Calculated properties

When Zr3Fe2Ga4 (C2/m) is calculated with DFT-r2SCAN, the average atomic basin volume of zirconium from Bader analysis is 15.2 Å³, the average atomic basin volume of iron from Bader analysis is 15.5 Å³ and the average atomic basin volume of gallium from Bader analysis is 19.1 Å³.
When β-KrF2 is calculated with DFT-HSE06, the theoretical bandgap is 4.77 eV.
We ran r2SCAN+rVV10 on In3Se (Imma) and found that its intensity reflection coefficient at 450 nm is 57 %, its intensity reflection coefficient at 550 nm is 58 %, its intensity reflection coefficient at 633 nm is 57 % and its intensity reflection coefficient at 650 nm is 57 %.
We ran DFT-r2SCAN on Fe4Rh5 (I4/mmm) and found that its net magnetization is 1.68 μB/atom.
When Ag2AuSnSe4 (I-42m) is calculated with r2SCAN+rVV10, the intensity reflection coefficient at 450 nm is 22 %, the intensity reflection coefficient at 550 nm is 17 %, the intensity reflection coefficient at 633 nm is 28 % and the intensity reflection coefficient at 650 nm is 29 %.
When LiPaGeS4 (Imma) is calculated with DFT-r2SCAN, the average net Bader charge per Li atom is 0.91 e, the average net Bader charge per Pa atom is 2.34 e, the average net Bader charge per Ge atom is 0.95 e and the average net Bader charge per S atom is -1.05 e.
We ran r2SCAN + SOC on Rb3AuH4 (Pmmn) and found that its SOC-induced valence-band spin splitting is 0.00 meV, its linear-in-k valence-band spin-splitting parameter is 0.00 eV Å, its spin splitting of the conduction band is 0.00 meV and its spin-splitting parameter α of the conduction band is 0.00 eV Å.
When NaNiCo2F8 (Cmmm) is calculated with r2SCAN+U, the theoretical bandgap is 0.08 eV.
We ran r2SCAN+rVV10 on NiSBr (Pmmn) and found that its bare plasma frequency ωpl is 2.03 eV, its root-mean-square Fermi velocity is 2.44 ×10⁵ m/s, its ρ0λ product is 35.1 ×10⁻¹⁶ Ω m², its minimum unscreened plasma frequency is 1.02 eV, its max. plasma freq. is 2.72 eV and its ρλ product along the best axis is 24.4 ×10⁻¹⁶ Ω m².
We ran DFT-r2SCAN on SrVRuAs2 (I-4m2) and found that its As 4p orbital occupancy per atom is 4.0 and its EF-referenced center of mass of the occupied As 4p partial DOS is -3.77 eV.
We ran DFT-r2SCAN on SrMgCu10 (Pmmm) and found that its imaginary part of the interband dielectric function at 0.5 eV is 114, its imaginary part of the interband dielectric function at 0.75 eV is 51, its imaginary part of the interband dielectric function at 1 eV is 28, its imaginary part of the interband dielectric function at 1.25 eV is 26, its imaginary part of the interband dielectric function at 1.5 eV is 17 and its imaginary part of the interband dielectric function at 2 eV is 10.
We ran DFT-r2SCAN on ordered Hf0.5Zr0.5Rh3 (P4/mmm) and found that its bare intraband plasma frequency ħω_p is 5.78 eV, its position of the lowest plasmon resonance is 10.19 eV, its Q_LSP (−ε′/ε″) at 633 nm is 0.59, its αs (opaque sample) is 36 %, its daylight transmission at 10 nm thickness is 30 % and its spectral width of the hyperbolic regime is 0.00 eV.
When YHfZr2P4 (P2/m) is calculated with DFT-r2SCAN, the ΔHf is -1.55 eV per atom.
We ran DFT-r2SCAN on Y3PdAl3Sn2 (P-62m) and found that its principal EFG component Vzz at the Al site is -1.67 ×10²¹ V/m², its asymmetry parameter η of the Al EFG tensor is 0.36, its abs(CQ) for Al is 5.92 MHz, its highest NQR transition frequency for Al is 1.74 MHz, its principal EFG component Vzz at the Sn site is -15.7 ×10²¹ V/m² and its asymmetry parameter η of the Sn EFG tensor is 0.00.
When RbC2AsO6 (C2/c) is calculated with DFT-r2SCAN, the minimum C–O interatomic distance is 1.22 Å, the minimum As–O interatomic distance is 1.86 Å and the minimum Rb–O interatomic distance is 2.89 Å.
We ran r2SCAN+rVV10 on BaSrMnSe3 (Cmcm) and found that its splitting between the top valence band and the next same-spin band is 0.00 eV.